Calculated properties

| crystal | space group | system | method | remark | result |
|---|---|---|---|---|---|
| hcp Ir(11-20) slab | - | 4.1 Å slab | DFT (PBE) | - | electronic density of states near the Fermi level (within about 0.2 eV) 1.746 states/eV per atom |
| cubic PdSe2(010) slab | - | 9.4 Å slab | DFT (PBE) | - | electronic density of states near the Fermi level (within about 0.2 eV) 0.418 states/eV per atom |
| RuPt(11-20) slab | No. 187 | 9.6 Å slab | PBEsol+SOC | doubtful | electronic density of states near the Fermi level (within about 0.2 eV) 1.538 states/eV per atom |
| CoNiGeSi(010) slab | No. 26 | 17.8 Å slab | r2SCAN meta-GGA | - | electronic density of states near the Fermi level (within about 0.2 eV) 0.347 states/eV per atom |
| PbSnSe3 | No. 156 | freestanding sheet, 1-layer-thick film | r²SCAN+rVV10 | - | electronic density of states near the Fermi level (within about 0.2 eV) 0.321 states/eV per atom |
| AgNiIn(100) slab | No. 107 | 9.4 Å slab | DFT-LDA | - | electronic density of states near the Fermi level (within about 0.2 eV) 0.548 states/eV per atom |
| MoReSe4 | Cm | sheet, 2 layers | rev-vdW-DF2 | - | electronic density of states near the Fermi level (within about 0.2 eV) 0.424 states/eV per atom |
| Fe2Ni3 | No. 12 | - | DFT-LDA | - | electronic density of states near the Fermi level (within about 0.2 eV) 1.129 states/eV per atom; maximum local spin moment 2.339 μB |
| VSnS4 | No. 12 | freestanding sheet, 1-layer-thick film | DFT-LDA | - | electronic density of states near the Fermi level (within about 0.2 eV) 0.460 states/eV per atom; spin polarization near the Fermi level 62.46 %; maximum local spin moment 0.892 μB |
| hcp Sc(0001) slab | No. 194 | 5.1 Å slab | rSCAN | - | electronic density of states near the Fermi level (within about 0.2 eV) 2.576 states/eV per atom |
| ReSSe | No. 164 | - | PBE+D3(BJ) | - | electronic density of states near the Fermi level (within about 0.2 eV) 0.565 states/eV per atom |
| TaN | - | (11-20)-oriented film, ~7 Å thick, outermost Ta replaced by V | DFT (PBEsol) | doubtful | electronic density of states near the Fermi level (within about 0.2 eV) 0.388 states/eV per atom; maximum local spin moment 1.254 μB |